Computed values

Si3Ge2Sn (space group P3m1); DFT (r2SCAN); lattice constant a 4.032 Å; lattice constant c 19.80 Å; density 4.148 g/cm³; mean distance to the nearest neighbour 2.429 Å
IrRh (space group P4/mmm); DFT (r2SCAN); lattice constant a 2.697 Å; lattice constant c 3.834 Å; density 17.57 g/cm³; mean distance to the nearest neighbour 2.697 Å
BaPbTi2O6 (space group P4mm); DFT (r2SCAN); lattice constant a 3.939 Å; density 6.994 g/cm³
SrBiAsO6 (space group P312); hybrid DFT (HSE06); lattice constant a 5.218 Å; lattice constant c 5.396 Å; density 6.100 g/cm³; mean distance to the nearest neighbour 1.949 Å; shortest distance from Sr to its first shell of neighbours 2.552 Å; longest distance from Sr to its first shell of neighbours 2.552 Å
MgZnS2 (space group Pna2_1), under biaxial strain of +1% in the (001) plane; DFT (r2SCAN); lattice constant a 6.843 Å; lattice constant b 7.920 Å; lattice constant c 6.312 Å; density 2.986 g/cm³; mean distance to the nearest neighbour 2.375 Å; shortest distance from Mg to its first shell of neighbours 2.450 Å
BeO (space group P42/mnm), -2% uniaxial strain along [110]; hybrid DFT (HSE06); lattice constant a 4.559 Å; lattice constant c 2.689 Å; density 2.973 g/cm³; mean distance to the nearest neighbour 1.609 Å; shortest distance from Be to its first shell of neighbours 1.603 Å; longest distance from Be to its first shell of neighbours 1.657 Å [experimental value: unstrained BeO (rutile, P42/mnm): density 2.69 g/cm³ (high-temperature form, above about 2050 C); unstrained BeO (β, P42/mnm): a = 4.75, c = 2.74 Å (high-temperature phase, prepared at 2100 C, X-ray diffraction)]
NaTbO2 (space group I4_1/amd), under biaxial strain of +0.5% in the (001) plane; DFT (PBEsol); lattice constant a 4.626 Å; lattice constant c 10.21 Å; density 6.503 g/cm³; mean distance to the nearest neighbour 2.289 Å; shortest distance from Na to its first shell of neighbours 2.330 Å; longest distance from Na to its first shell of neighbours 2.330 Å [experimental value: unstrained NaTbO2 (α-LiFeO2 type, I41/amd): a = 4.631, c = 10.374 Å]
Ga2SbS4 (space group I4/m); DFT (r2SCAN); lattice constant a 7.410 Å; lattice constant c 6.092 Å; density 3.867 g/cm³; mean distance to the nearest neighbour 2.363 Å; shortest distance from S to its first shell of neighbours 2.296 Å; longest distance from S to its first shell of neighbours 2.296 Å
CaYNO (space group P4/mmm); hybrid DFT (HSE06); lattice constant a 3.418 Å; lattice constant c 4.869 Å; density 4.641 g/cm³; mean distance to the nearest neighbour 2.417 Å
Rh2Al3 (space group I4/mmm); DFT (r2SCAN); lattice constant a 3.100 Å; lattice constant c 14.26 Å; density 6.948 g/cm³; mean distance to the nearest neighbour 2.559 Å; mean distance from Rh to its 8 nearest neighbours 2.595 Å
Ba2OS (space group R-3m); DFT (r2SCAN); lattice constant a 4.204 Å; lattice constant c 20.84 Å; density 5.040 g/cm³; mean distance to the nearest neighbour 2.923 Å
L12 ZrRh3 (space group Pm-3m), under biaxial strain of +2.4% in the (111) plane; DFT (r2SCAN); lattice constant a 3.974 Å; density 10.59 g/cm³; mean distance to the nearest neighbour 2.775 Å; shortest distance from Zr to its first shell of neighbours 2.775 Å; longest distance from Zr to its first shell of neighbours 2.845 Å; strain normal to the (111) plane -1.407 % [experimental value: unstrained ZrRh3 (Cu3Au-type, Pm-3m): a = 3.928 Å (zirconium-rich limit of homogeneity range)]
Ga2Al2N3As (space group Cm); DFT (r2SCAN); lattice constant a 12.36 Å; lattice constant b 3.350 Å; lattice constant c 5.819 Å; density 4.770 g/cm³; mean distance to the nearest neighbour 1.983 Å; β of the conventional cell 116.2 °
Ca2Au3Ga (space group Cm); DFT (r2SCAN); lattice constant a 10.64 Å; lattice constant b 4.557 Å; lattice constant c 7.199 Å; density 9.409 g/cm³; mean distance to the nearest neighbour 2.765 Å; β of the conventional cell 131.5 °
SiC (space group P3m1), under biaxial strain of -1.5% in the (11-20) plane; hybrid DFT (HSE06); lattice constant a 3.043 Å; lattice constant c 12.38 Å; density 3.320 g/cm³; mean distance to the nearest neighbour 1.861 Å; shortest distance from C to its first shell of neighbours 1.859 Å; longest distance from C to its first shell of neighbours 1.874 Å [experimental value: unstrained SiC (hexagonal, P63mc): density 3.17 g/cm³ (single crystal)]
HfSiC2 (space group P6_3mc), 5 GPa; DFT (r2SCAN); lattice constant a 3.329 Å; lattice constant c 10.63 Å; density 7.503 g/cm³; mean distance to the nearest neighbour 1.930 Å; shortest distance from Hf to its first shell of neighbours 2.063 Å; longest distance from Hf to its first shell of neighbours 2.214 Å